{"formula": "wurtzite GaSb", "sg": "P63mc", "xc": "PBEsol", "C44 [GPa]": 23.59}
{"formula": "BaCaFe2O6", "sg": "No. 123", "xc": "SevenNet-l3i5 (machine-learned potential)", "C44 [GPa]": 57.06}
{"formula": "CuTe", "sg": "No. 216", "xc": "r²SCAN", "C44 [GPa]": 13.67, "isotropic Poisson ratio (VRH)": 0.437, "polycrystalline longitudinal elastic wave velocity vl [km s⁻¹]": 3.390, "shear sound speed (polycrystalline) [km s⁻¹]": 1.135, "Debye temperature ΘD from the average sound velocity [K]": 131.6}
{"formula": "La2Y2Si3", "sg": "P-6m2", "xc": "PET-OMAD-S (machine-learned potential)", "C44 [GPa]": 14.54}
{"formula": "ErHf", "sg": "No. 187", "xc": "PET-OMat-S (machine-learned potential)", "C44 [GPa]": 53.35, "isotropic Poisson ratio (VRH)": 0.190, "polycrystalline longitudinal elastic wave velocity vl [km s⁻¹]": 3.507, "shear sound speed (polycrystalline) [km s⁻¹]": 2.170, "Debye temperature ΘD from the average sound velocity [K]": 241.2}
{"formula": "Hf3N8Si3", "sg": "No. 146", "xc": "PET-OMat-S (machine-learned potential)", "C44 [GPa]": 85.40, "isotropic Poisson ratio (VRH)": 0.292, "polycrystalline longitudinal elastic wave velocity vl [km s⁻¹]": 6.029, "shear sound speed (polycrystalline) [km s⁻¹]": 3.265, "Debye temperature ΘD from the average sound velocity [K]": 475.8}
{"formula": "Ag3Al4Ti7", "sg": "No. 99", "xc": "EAM (force field)", "C44 [GPa]": 33.37}
{"formula": "CoFe8Mn3", "sg": "No. 155", "xc": "MEAM (force field)", "C44 [GPa]": 38.49, "isotropic Poisson ratio (VRH)": 0.376, "polycrystalline longitudinal elastic wave velocity vl [km s⁻¹]": 5.455, "shear sound speed (polycrystalline) [km s⁻¹]": 2.432, "Debye temperature ΘD from the average sound velocity [K]": 357.8}
{"formula": "ordered Ta0.5Nb0.5P", "sg": "No. 187", "xc": "PET-MAD-S 1.6 (machine-learned potential)", "C44 [GPa]": 168.5}
{"formula": "CrNaSSe", "sg": "No. 160", "xc": "PET-OMat-S (machine-learned potential)", "C44 [GPa]": 24.98, "isotropic Poisson ratio (VRH)": 0.253, "polycrystalline longitudinal elastic wave velocity vl [km s⁻¹]": 4.885, "shear sound speed (polycrystalline) [km s⁻¹]": 2.808, "Debye temperature ΘD from the average sound velocity [K]": 344.6}
{"formula": "Ag10LaNa", "sg": "No. 191", "xc": "PET-OMat-S (machine-learned potential)", "C44 [GPa]": 19.93}
{"formula": "HfCoPtSi2", "sg": "I-4m2", "xc": "SevenNet-0 (machine-learned potential)", "C44 [GPa]": 37.58}
{"formula": "B2NP", "sg": "P-6m2", "xc": "PBE+D3(BJ)", "C44 [GPa]": 9.23, "isotropic Poisson ratio (VRH)": 0.288}
{"formula": "MoIr9", "sg": "P-6m2", "xc": "GFN1-xTB (tight binding)", "C44 [GPa]": 21.38, "isotropic Poisson ratio (VRH)": 0.370}
{"formula": "Cu4GaO8Ta", "sg": "No. 119", "xc": "PET-OMat-S (machine-learned potential)", "C44 [GPa]": 25.91}
{"formula": "AlN3ScY", "sg": "No. 156", "xc": "SevenNet-l3i5 (machine-learned potential)", "C44 [GPa]": 102.1}